| formula | symmetry | case | method | remark | result |
|---|---|---|---|---|---|
| HCl adsorbed on Si-terminated tetragonal MoSi2(112) precovered with 9.7 F per nm² | - | 1.24 nm² cell | rev-vdW-DF2 | the surface itself rearranges; may include a further rebuilding of the surface | adsorbate net charge from Bader charge analysis 0.04 e; change in work function due to adsorption -0.10 eV; highest harmonic wavenumber of the adsorbate 2788 1/cm |
| Re cluster with 2 atoms on W(110) | - | most stable cluster geometry obtained, surface reaction not included | RPBE | the same calculation in r2SCAN+rVV10 missed its lab check | energy released per atom when isolated adatoms aggregate into the cluster (positive if exothermic) -0.09 eV; dissociation energy for loss of one atom as an isolated adatom -0.19 eV; energy per atom above the bulk-metal reference 0.89 eV; cluster binding energy per atom with respect to atoms in vacuum (> 0 if bound) 6.16 eV |
| SiH2(NHtBu)2 adsorbed on bare NiSi(010), in the setting Pnma, whose b is the shortest axis | - | coverage 0.44 per nm², intact | r²SCAN+rVV10 | the thin slab distorts; the surface is metastable, as it has a lower form | shortest adsorbate–surface Si–Ni distance 2.24 Å; shortest adsorbate–surface N–Si distance 1.96 Å; shortest adsorbate–surface H–Ni distance 1.56 Å; largest change in Si-H bond length on adsorption 0.195 Å; largest change in Si-N bond length on adsorption 0.168 Å; largest change in C-N bond length on adsorption 0.063 Å |
| alpha-quartz SiO2 | P3221 | As on Si's site next to F on O's site, charge -1, spin 1/2, about C1 symmetry, nucleus: O with 1 Si at 1.60 Å and 1 As at 1.83 Å, 1.83 Å from the atom with the most spin | PBEsol on HSE06 geometries | this charge is never the stable one | Fermi contact hyperfine coupling a_iso of ¹⁷O -0.06 MHz; electron–nuclear dipolar coupling constant T for ¹⁷O (A∥ = A_iso + 2T) -7.34 MHz; quadrupolar coupling constant χ of oxygen-17 -6.22 MHz; spin density integrated over the atom's Voronoi cell 0.048 electrons |
| diamond cubic Si | Fd-3m | B interstitial defect, charge 0, spin 1/2, about Cs symmetry, nucleus: B with 4 Si at 1.98 to 2.14 Å, part of the defect and with the most spin | r²SCAN on HSE06 geometries | this charge is never the stable one | ¹¹B quadrupolar coupling constant CQ -1.22 MHz; spin density integrated over the atom's Voronoi cell 0.359 electrons |
| trigonal Te | P3121 | substitutional Ge impurity, dopant-favourable growth limit, (Δμ_Ge, Δμ_Te) = (-0.13, 0) eV with respect to the elements | r²SCAN+rVV10 with HSE06 band edges + a hydrogenic model with r²SCAN's band mass | an unsure finite-size correction; not checked against measurements | charge-state -1 formation energy (EF at the VB maximum) 1.37 eV |
| scission of surface-bound SiH2CH3 into surface-bound CH3 and SiH2 on Ni(111) | - | - | rev-vdW-DF2 | this method missed its lab check | activation energy (Ea) relative to the adsorbed reactant state 1.00 eV |
| V_O in amorphous In-Ga-O (In:Ga = 1:2 at. ratio) | - | EF at CBM, ½O2 as reference state, 180-atom structure no. 8 | DD-PBE0 | a learned potential made the glass; not checked against measurements | defect formation energy at the lowest-energy site, q = 0 2.39 eV |